Calculated properties

When BaReO4 [I41/a] is calculated with r2SCAN shifted to the HSE06 gap, the zero-frequency electronic refractive index is 1.98, the ε∞ is 3.94, the refractive index n (λ = 589 nm) is 2.11, the static electronic birefringence is 0.103, the optical birefringence at 589 nm is 0.388 and the photon energy hν at the 1 per micron onset of direct absorption is 2.04 eV.
When AgMnV2O7 [C2] is calculated with r2SCAN+U, the electron effective mass me* along the b direction is 1.9 mₑ, the electron effective mass along a direction 18° from [101] is 2.7 mₑ and the electron effective mass along a direction 7° from [10−1] is 13 mₑ.
When ErNi2Ge2 [I4/mmm] is calculated with r2SCAN, the 5d orbital population per Er atom (occupied states) is 2.2, the mean energy of the filled erbium 5d states measured from the Fermi level is -2.94 eV, the 3d orbital population per Ni atom (occupied states) is 8.9, the mean energy of the filled nickel 3d states measured from the Fermi level is -2.13 eV, the 4s orbital population per Ge atom (occupied states) is 1.4 and the mean energy of the filled germanium 4s states measured from the Fermi level is -9.50 eV.
We ran r2SCAN+rVV10 on Rb2LiBS3 [C2] and found that its average Bader volume per Rb atom is 28.7 Å^3, its average Bader volume per Li atom is 3.6 Å^3, its average Bader volume per B atom is 4.8 Å^3 and its average Bader volume per S atom is 36.3 Å^3.
When Li2LaPrO2Te2 [P4mm] is calculated with HSE06 (remark: 4f levels left out), the calculated bandgap is 2.76 eV.
When ordered HfSe0.5S1.5 [P-3m1] is calculated with r2SCAN+rVV10, the bulk modulus B is 37 GPa.
We ran r2SCAN+rVV10 on Hg3USe2F6 [C2/m] and found that its electron effective mass is 2.90 mₑ.
When C12H7BrCl2O3S [P-1] is calculated with r2SCAN+rVV10, the magnitude of the Br quadrupole coupling constant is 560 MHz and the frequency of the uppermost Br NQR line is 281 MHz.
We ran r2SCAN on MnFe2PtN [P4/mmm] and found that its volume magnetization μ0M is 1.91 T and its spin polarisation at the Fermi level is -65 %.
We ran r2SCAN on YSc2AgC [P4/mmm] and found that its bulk modulus B is 93 GPa.
When MgCo2V2O8 [Pm] is calculated with r2SCAN+U shifted to the HSE06 gap, the real part of the refractive index for E ∥ b at 589 nm is 2.15, the principal index of refraction at λ = 589 nm with vibration direction 54° from c is 2.16 and the refractive index at 589 nm for light polarized at 31° to a is 2.23.
We ran r2SCAN+rVV10 on C13H12Cl2FeN3O3 [P-1] and found that its average Bader volume per N atom is 12.5 Å^3, its average Bader volume per H atom is 6.0 Å^3, its average Bader volume per Fe atom is 8.7 Å^3, its average Bader volume per C atom is 9.4 Å^3, its average Bader volume per O atom is 15.5 Å^3 and its average Bader volume per Cl atom is 33.9 Å^3.
We ran HSE06 on Ba3VS5 [Pnma] and found that its calculated minimum direct energy gap is 1.95 eV.
We ran r2SCAN+rVV10 on Cs2Cr2USe6 [C2/m] and found that its energy separation to the next valence band of the same spin is 0.00 eV.
When CaHI2 [C2/m] is calculated with r2SCAN+rVV10 shifted to the HSE06 gap, the photon energy hν at the 1 per micron onset of direct absorption is 5.46 eV, the calculated excess of the optical onset over the energy gap is 0.47 eV, the photon energy hν at the 10 per micron onset of direct absorption is 5.61 eV, the direct-transition absorption coefficient α(589 nm) is 0.00 per μm and the η_max of an ideal 0.5 μm thick solar cell (direct transitions only) is 0.0 %.
We ran r2SCAN+rVV10 on Hg2MnTe3 [P3m1] and found that its in-plane (ab) hole effective mass is 0.38 mₑ and its hole effective mass along c is 2.1 mₑ.
We ran r2SCAN on TlSCN [Pbcm] and found that its 2p orbital population per N atom (occupied states) is 3.6, its occupied N 2p band centre relative to the VBM is -3.79 eV, its 3p orbital population per S atom (occupied states) is 4.2 and its occupied S 3p band centre relative to the VBM is -2.74 eV.
When Ba2PN3 [Cmce] is calculated with r2SCAN, the electron effective mass is 0.94 mₑ.
We ran r2SCAN on GaSn4 [C2/m] and found that its 4s orbital population per Ga atom (occupied states) is 1.4, its mean energy of the filled gallium 4s states measured from the Fermi level is -5.28 eV, its 4p orbital population per Ga atom (occupied states) is 1.8, its mean energy of the filled gallium 4p states measured from the Fermi level is -4.14 eV, its 5s orbital population per Sn atom (occupied states) is 1.6 and its mean energy of the filled tin 5s states measured from the Fermi level is -6.60 eV.
We ran r2SCAN on La4Ir3Ga [Pmm2] and found that its bulk modulus B is 78 GPa.
When AcPdBr [P-3m1] is calculated with HSE06, the calculated bandgap is 0.74 eV.
When double perovskite LiLa2ReO6 is calculated with r2SCAN, the total magnetic moment per atom is 0.00 μB/atom.
We ran r2SCAN+rVV10 shifted to the HSE06 gap on TlNdP2S7 [P21/c] (remark: 4f levels left out) and found that its photon energy hν at the 1 per micron onset of direct absorption is 3.60 eV, its calculated excess of the optical onset over the energy gap is 0.25 eV, its photon energy hν at the 10 per micron onset of direct absorption is 3.94 eV, its direct-transition absorption coefficient α(589 nm) is 0.00 per μm and its η_max of an ideal 0.5 μm thick solar cell (direct transitions only) is 1.0 %.
When Ni8Bi8SI [P4] is calculated with r2SCAN, the 3d orbital population per Ni atom (occupied states) is 8.9, the mean energy of the filled nickel 3d states measured from the Fermi level is -1.97 eV, the 6s orbital population per Bi atom (occupied states) is 1.9, the mean energy of the filled bismuth 6s states measured from the Fermi level is -11.01 eV, the 6p orbital population per Bi atom (occupied states) is 3.1 and the 3p orbital population per S atom (occupied states) is 4.5.